Task: estimate the HSE06 hybrid DFT result for P on Si's site next to a vacancy of Si in 3C-SiC (F-43m) (3C polytype, charge 0, spin 3/2, about Cs symmetry, nucleus: C with 3 Si at 1.83 to 1.84 Å, 3.38 Å from the atom with the most spin, mean of 2 alike).
Answer: principal ¹³C hyperfine value (smallest in size) 25.2 MHz, principal ¹³C hyperfine value (middle in size) 25.2 MHz, principal ¹³C hyperfine value (largest in size) 82.2 MHz and core-polarization part of the isotropic ¹³C hyperfine coupling -21.8 MHz

Q: What does HSE06 hybrid DFT give for Al on C's site next to a vacancy of C in C (Fd-3m) (charge -2, spin 1/2, about C2h symmetry, nucleus: C with 4 C at 1.52 to 1.55 Å, 1.52 Å from the atom with the most spin, mean of 4 alike)?
A: The principal ¹³C hyperfine value (smallest in size) is -5.90 MHz, the principal ¹³C hyperfine value (middle in size) is -7.12 MHz, the principal ¹³C hyperfine value (largest in size) is -7.54 MHz and the core-polarization part of the isotropic ¹³C hyperfine coupling is 0.60 MHz.